formula, symmetry, functional, result, experimental value
sodium barium tin oxide (Na2BaSnO4), I-42m, DFT (r2SCAN), mean atomic volume 16.0 Å³ per atom, -
Ca2CuGa3Ge4, P-4m2, DFT (r2SCAN), ⟨ε_2^inter⟩ (800–2500 nm) 20, -
intermetallic Ca5LaAu6, Cmmm, DFT (r2SCAN), G 23.6 GPa; tensile modulus 62.3 GPa; ν 0.32; theoretical density 8.75 g/cm^3; bulk modulus −V(∂P/∂V) 58.4 GPa; elastic anisotropy (universal index) 0.04, -
potassium palladium antimonide (K2PdSb2), Cmcm, r2SCAN+rVV10, Sb 5p electron count per atom (filled states) 3.8; VBM-referenced center of mass of the occupied Sb 5p partial DOS -1.90 eV, -
Zr3CoNiPtAl3, P-6, DFT (r2SCAN), logarithmic volume derivative of the magnetic moment 4.77; bulk modulus −V(∂P/∂V) 152 GPa, -
bismuth chromium oxide (Bi2Cr3O8), P63mc, r2SCAN+U, ω_p 0.47 eV; root mean square (RMS) electron velocity on the Fermi surface 0.90 ×10⁵ m/s; resistivity–mean free path product (ρλ) 217 ×10⁻¹⁶ Ω m²; minimum plasma energy ħω_p 0.24 eV; largest principal plasma frequency 0.55 eV; product of bulk resistivity and mean free path (ρ_0λ) along the optimal axis 162 ×10⁻¹⁶ Ω m², -
intermetallic TaGaAl, Cmcm, DFT (r2SCAN), CIE L* 73; a* value 1; CIELAB b* -1; chroma C* 2, -
Sb2O5, Cmcm, hybrid DFT (HSE06), computed electronic band gap 2.07 eV, Sb2O5 (phase not stated): band gap 3.0 eV (anodic passive film on the metal)
AlCuTeSe, Cc, r2SCAN shifted to the HSE06 gap, refractive index in the long-wavelength limit 2.69; high-frequency relative permittivity 7.25; refractive index at a wavelength of 589 nm 2.98; optical birefringence (λ → ∞) 0.009; birefringence value (Δn) at λ = 589 nm 0.021; lowest photon energy with direct absorption coefficient α_dir ≥ 1 μm⁻¹ 2.34 eV, -
GaSO5H, C2/c, DFT (r2SCAN), energy above the convex hull 0.0 meV/atom; E_coh per atom 4.38 eV per atom; theoretical density 3.74 g/cm^3, -
zirconium gold nitride (Zr4AuN2), Cmcm, DFT (r2SCAN), elastic modulus c44 73.4 GPa; elastic modulus c55 118 GPa; elastic modulus c66 117 GPa, -
intermetallic SrMgAgAl2, Imm2, DFT (r2SCAN), volume-normalised absorption cross-section of a small spherical particle in water over 400–700 nm 18 μm²/μm³; volume-normalised absorption cross-section of a small spherical particle in water over 700–1350 nm 6.2 μm²/μm³, -